Relaxed structures from a DFT study of Mn substituting for Cu at the coincidence interface of Al-terminated θ-CuAl2(001) with TiN(001)

They can include metastable forms and reference structures, such as a clean host or a free molecule. Learned potentials proposed many of the starting structures, and made any amorphous part.

A periodic cell (Al48Cu23MnN32Ti32, net moment 2.5 μB), relaxed in r2SCAN with the first 28 atoms held:
136
Lattice="6.0007 6.0007 0 -6.0007 6.0007 0 0 0 23.5933" pbc="T T T"
N 0.002 0.001 19.098
Ti 1.493 1.511 19.114
N -2.999 3.001 19.098
N 0.002 3.002 19.076
N 3.002 3.002 19.098
Ti -4.49 4.511 19.114
Ti -1.49 4.492 19.114
Ti 1.511 4.511 19.114
N -2.999 6.002 19.076
N 0.002 6.002 19.098
N 3.002 6.002 19.076
Ti -1.508 7.493 19.114
Ti 1.493 7.511 19.114
Ti 4.493 7.493 19.114
N 0.002 9.002 19.076
Ti -1.49 10.494 19.114
Cu 0.002 0.001 21.013
Cu -2.999 3.001 21.013
Cu 3.002 3.002 21.013
Cu 0.002 6.002 21.013
Al 0.997 2.007 22.212
Al -0.994 3.996 22.212
Al -3.994 5.007 22.212
Al 2.007 5.007 22.212
Al -2.004 6.997 22.212
Al 3.997 6.997 22.212
Al 0.997 8.007 22.212
Al -0.994 9.998 22.212
Al -0.954 2.043 1.023
Al 0.954 3.959 1.007
Al -2.042 5.044 1.02
Al 3.958 5.045 1.009
Al -3.957 6.958 1.008
Al 2.044 6.96 1.02
Al -0.953 8.042 1.009
Al 0.954 9.958 1.022
Cu 0.001 0 2.216
Cu -3 3.001 2.248
Cu 3.001 3.001 2.219
Cu 0.001 6 2.215
Al 0.96 2.026 3.394
Al -0.958 3.968 3.428
Al -3.966 5.042 3.429
Al 2.027 5.036 3.395
Al -2.03 6.962 3.392
Al 3.963 6.956 3.426
Al 0.956 8.032 3.428
Al -0.963 9.974 3.394
Cu 2.998 2.998 4.603
Cu -0.002 6 4.624
Cu 5.998 6 4.626
Cu 2.998 8.999 4.648
Al -0.943 2.043 5.843
Al 0.941 3.965 5.795
Al 3.963 5.049 5.794
Al -2.047 5.055 5.84
Al -3.969 6.945 5.795
Al 2.042 6.94 5.839
Al -0.947 8.033 5.796
Al 0.935 9.953 5.84
Cu 2.997 2.997 6.983
Cu -0.004 5.998 7.067
Cu 5.997 5.997 7.069
Cu 2.997 8.998 7.056
Al 0.977 2.049 8.165
Al -0.957 3.961 8.162
Al -3.963 5.046 8.16
Al 2.045 5.016 8.165
Al 3.953 6.948 8.159
Al -2.056 6.98 8.165
Al 0.951 8.035 8.159
Al -0.987 9.946 8.168
Mn 2.992 2.997 9.489
Cu -0.008 5.997 9.585
Cu 5.993 5.998 9.583
Cu 2.991 8.997 9.566
Al -1.456 1.547 10.78
Al 1.48 4.429 10.773
Al 4.42 4.512 10.771
Al -1.564 4.558 10.778
Al -4.449 7.498 10.775
Al 1.53 7.455 10.782
Al -1.498 7.567 10.773
Al 1.439 10.451 10.78
N -1.508 4.5 12.748
N 1.491 4.501 12.749
N 4.495 4.503 12.749
N -1.504 7.501 12.75
N 4.494 7.503 12.748
N 1.493 10.499 12.748
N 1.493 1.497 12.751
Ti 2.997 3 12.815
Ti -0.008 6 12.834
Ti 5.995 5.999 12.834
N 1.496 7.5 12.75
Ti 2.995 9.001 12.85
Ti -0.017 3.002 12.859
Ti -3.006 5.991 12.857
Ti 2.994 6.01 12.858
Ti 0.003 9 12.858
Ti 1.502 1.506 14.879
N -0.003 3 14.895
N 2.997 3 14.892
Ti -1.503 4.503 14.877
Ti 1.503 4.492 14.878
Ti 4.489 4.496 14.879
N -3.004 6 14.894
N -0.003 6 14.889
N 2.996 6 14.894
N 5.998 6.001 14.889
Ti -1.512 7.508 14.878
Ti 1.495 7.497 14.878
Ti 4.5 7.498 14.876
N -0.004 9 14.894
N 2.997 9.001 14.899
Ti 1.493 10.505 14.876
Ti 0 -0.001 17.009
N 1.497 1.502 17.039
Ti -0.003 3.001 17
N -4.5 4.503 17.038
N -1.499 4.5 17.039
N 1.501 4.503 17.039
Ti -2.999 5.997 17
Ti -0.001 6.001 17.009
Ti 3 6.003 16.999
N -1.502 7.5 17.039
N 1.497 7.503 17.039
N 4.498 7.499 17.039
Ti -2.999 9 17.006
Ti 0.003 9.001 17
Ti 2.998 9.001 17.01
N -1.499 10.501 17.04
Cu 0 0.001 23.414
Cu -3 3.002 23.435
Cu 3.001 3.002 23.417
Cu 0.001 6.002 23.413

A slab (Al48Cu23MnN32Ti32, net moment 2.8 μB), relaxed in r2SCAN with the first 28 atoms held:
136
Lattice="6.0007 6.0007 0 -6.0007 6.0007 0 0 0 34.26" pbc="T T F"
N 0.001 3.001 12.831
N -2.999 6.002 12.831
N 3.002 6.001 12.831
N 0.001 9.002 12.831
N 0.001 0.001 12.852
Ti 1.492 1.51 12.868
N -2.999 3.001 12.852
N 3.002 3.001 12.852
Ti -4.491 4.51 12.868
Ti -1.49 4.492 12.868
Ti 1.51 4.51 12.868
N 0.001 6.001 12.852
Ti -1.508 7.493 12.868
Ti 1.492 7.511 12.868
Ti 4.493 7.492 12.868
Ti -1.49 10.493 12.868
Cu 0.001 0.001 14.768
Cu -2.999 3.001 14.768
Cu 3.002 3.001 14.768
Cu 0.001 6.001 14.768
Al 0.996 2.006 15.966
Al -0.994 3.996 15.966
Al -3.994 5.006 15.966
Al 2.007 5.006 15.966
Al -2.004 6.997 15.966
Al 3.997 6.996 15.966
Al 0.996 8.007 15.966
Al -0.994 9.997 15.966
N -1.499 1.501 6.492
N 1.501 1.501 6.493
N -4.499 4.501 6.492
N -1.499 4.501 6.493
N 1.501 4.501 6.492
N 4.502 4.501 6.493
N -1.499 7.502 6.492
N 1.501 7.501 6.493
Ti 0.001 0.001 6.656
Ti -2.999 3.001 6.655
Ti 0.001 3.001 6.654
Ti 3.001 3.001 6.655
Ti -2.999 6.001 6.654
Ti 0.001 6.001 6.655
Ti 3.001 6.001 6.654
Ti 0.001 9.002 6.654
N 0.001 0.001 8.643
N -2.999 3.001 8.642
N 0.001 3.001 8.63
N 3.001 3.001 8.643
N -2.999 6.001 8.63
N 0.001 6.001 8.643
N 3.001 6.001 8.63
N 0.001 9.002 8.63
Ti -1.5 1.5 8.662
Ti 1.501 1.502 8.662
Ti -4.499 4.501 8.662
Ti -1.499 4.5 8.661
Ti 1.501 4.502 8.662
Ti 4.502 4.5 8.662
Ti -1.499 7.5 8.662
Ti 1.501 7.502 8.661
Ti 0.001 3.001 10.745
Ti -2.999 6.001 10.745
Ti 3.001 6.002 10.745
Ti 0.001 9.002 10.744
Ti 0.001 0.001 10.75
N 1.5 1.503 10.803
Ti -2.999 3.001 10.752
Ti 3.001 3.001 10.751
N -4.498 4.503 10.803
N -1.497 4.5 10.802
N 1.503 4.503 10.803
Ti 0.001 6.001 10.752
N -1.501 7.5 10.803
N 1.5 7.503 10.802
N 4.5 7.5 10.803
N -1.497 10.5 10.803
Cu -2.999 3.001 17.174
Cu 3.002 3.001 17.184
Cu -5.999 6.001 17.168
Cu 0.002 6.001 17.169
Al -2.042 5.049 18.349
Al 2.045 6.953 18.349
Al -0.947 2.044 18.351
Al 0.954 3.959 18.36
Al 3.959 5.044 18.36
Al -3.956 6.959 18.359
Al -0.951 8.044 18.36
Al 0.95 9.958 18.351
Cu 0.002 0.001 19.565
Cu -2.999 3.001 19.559
Cu 3.002 3.001 19.59
Cu 0.002 6.002 19.564
Al -0.947 3.965 20.735
Al -3.96 5.052 20.731
Al 3.963 6.95 20.731
Al 0.951 8.038 20.735
Al 0.965 2.032 20.753
Al 2.032 5.037 20.754
Al -2.029 6.966 20.754
Al -0.962 9.971 20.753
Cu -2.998 3.001 21.915
Cu 3.002 3.001 21.983
Cu -5.999 6.001 21.962
Cu 0.002 6.002 21.962
Al -0.927 2.048 23.134
Al -2.045 5.072 23.132
Al 2.049 6.931 23.132
Al 0.931 9.954 23.134
Al 0.975 3.975 23.175
Al 3.976 5.027 23.172
Al -3.972 6.976 23.172
Al -0.972 8.028 23.174
Cu -2.998 3.001 24.251
Cu 0.002 0.001 24.376
Cu 3.002 3.001 24.405
Cu 0.002 6.002 24.378
Al -0.947 3.938 25.454
Al -3.934 5.051 25.452
Al 3.939 6.952 25.453
Al 0.952 8.066 25.454
Al 0.974 2.022 25.59
Al 2.024 5.031 25.588
Al -2.02 6.972 25.588
Al -0.971 9.981 25.589
Cu -2.998 3.001 26.636
Cu 0.001 0.001 26.856
Cu 0.002 6.002 26.859
Mn -2.998 9.002 26.957
Al 0.774 3.791 27.804
Al 3.796 5.224 27.803
Al -3.794 6.779 27.803
Al -0.768 8.215 27.803
Al -1.178 1.932 27.865
Al -1.934 4.825 27.864
Al 1.937 7.178 27.864
Al 1.184 10.073 27.865

A slab (Al48Cu23MnN32Ti32, net moment 4.2 μB), relaxed in r2SCAN with the first 28 atoms held:
136
Lattice="6.0007 6.0007 0 -6.0007 6.0007 0 0 0 34.26" pbc="T T F"
N 0.001 3.001 12.831
N -2.999 6.002 12.831
N 3.002 6.001 12.831
N 0.001 9.002 12.831
N 0.001 0.001 12.852
Ti 1.492 1.51 12.868
N -2.999 3.001 12.852
N 3.002 3.001 12.852
Ti -4.491 4.51 12.868
Ti -1.49 4.492 12.868
Ti 1.51 4.51 12.868
N 0.001 6.001 12.852
Ti -1.508 7.493 12.868
Ti 1.492 7.511 12.868
Ti 4.493 7.492 12.868
Ti -1.49 10.493 12.868
Cu 0.001 0.001 14.768
Cu -2.999 3.001 14.768
Cu 3.002 3.001 14.768
Cu 0.001 6.001 14.768
Al 0.996 2.006 15.966
Al -0.994 3.996 15.966
Al -3.994 5.006 15.966
Al 2.007 5.006 15.966
Al -2.004 6.997 15.966
Al 3.997 6.996 15.966
Al 0.996 8.007 15.966
Al -0.994 9.997 15.966
Mn 1.495 1.504 4.517
N -1.499 4.501 6.487
N 1.501 4.521 6.518
N 4.502 4.501 6.489
N -4.499 7.501 6.511
N -1.48 7.502 6.518
N 1.501 7.502 6.501
N 4.482 7.502 6.518
N 1.502 10.483 6.518
Ti -0.045 3.046 6.613
Ti 3.042 3.042 6.608
Ti -2.954 5.957 6.614
Ti 5.961 5.961 6.607
Ti 0.019 6.019 6.663
Ti 2.982 6.021 6.66
Ti 0.02 8.983 6.66
Ti 2.984 8.984 6.663
N 0.002 0.001 8.631
Ti 1.501 1.501 8.586
N -3.001 3 8.647
N 0.001 3.001 8.621
N 3.001 3.001 8.631
N -2.999 6.002 8.621
N 0.002 6.003 8.646
N 3 6.003 8.634
N 0.002 9.001 8.634
Ti -1.467 1.498 8.662
Ti -4.502 4.534 8.663
Ti -1.499 4.5 8.665
Ti 1.504 4.469 8.663
Ti -1.532 7.504 8.663
Ti 1.501 7.503 8.68
Ti -1.498 10.501 8.664
Ti -0.004 3.006 10.748
Ti -2.993 5.997 10.749
Ti 2.997 6.006 10.746
Ti 0.005 8.997 10.745
Ti 0 0 10.759
N 1.5 1.502 10.795
Ti 3.003 3.002 10.759
N -4.498 4.502 10.803
N -1.497 4.499 10.8
N 1.504 4.504 10.803
Ti 0.004 6.004 10.753
N -1.5 7.501 10.803
N 1.5 7.503 10.809
N 4.499 7.499 10.803
Ti 2.999 8.999 10.753
N -1.498 10.501 10.798
Cu -2.999 3.001 17.179
Cu 3.002 3.001 17.17
Cu -5.999 6.001 17.175
Cu 0.002 6.001 17.174
Al 0.953 3.955 18.349
Al 3.957 5.046 18.346
Al -3.954 6.957 18.347
Al -0.95 8.048 18.349
Al -0.953 2.047 18.36
Al -2.045 5.042 18.358
Al 2.048 6.96 18.359
Al 0.957 9.955 18.36
Cu -2.999 3.001 19.584
Cu 3.002 3.001 19.558
Cu -5.999 6.001 19.567
Cu 0.001 6.001 19.569
Al 0.963 2.038 20.734
Al 2.041 5.038 20.731
Al -2.037 6.965 20.732
Al -0.959 9.963 20.733
Al -0.962 3.961 20.753
Al -3.959 5.036 20.753
Al 3.963 6.966 20.753
Al 0.966 8.041 20.754
Cu -5.999 6.001 21.95
Cu -2.998 9.002 21.938
Cu -2.998 3.001 21.992
Cu 0.002 6.001 21.95
Al 0.958 3.953 23.133
Al 3.953 5.046 23.132
Al -3.949 6.957 23.131
Al -0.954 8.05 23.133
Al -0.966 2.044 23.172
Al -2.04 5.031 23.171
Al 2.044 6.971 23.171
Al 0.97 9.958 23.172
Cu -5.999 6.001 24.34
Cu 0.002 6.001 24.342
Cu -2.998 3.001 24.424
Cu -2.998 9.002 24.361
Al 0.94 2.081 25.413
Al 2.085 5.062 25.41
Al -2.082 6.939 25.409
Al -0.936 9.923 25.413
Al -0.961 3.994 25.565
Al -3.989 5.039 25.559
Al 3.992 6.962 25.558
Al 0.964 8.009 25.564
Cu 0.002 0.001 26.825
Cu 0.001 6.002 26.827
Cu -2.999 3.001 26.948
Al -0.744 2.177 27.729
Al 1.218 3.954 27.706
Al 3.958 4.775 27.71
Al -2.181 5.262 27.73
Al 2.183 6.741 27.729
Al -3.957 7.228 27.713
Al -1.217 8.05 27.705
Al 0.746 9.826 27.73
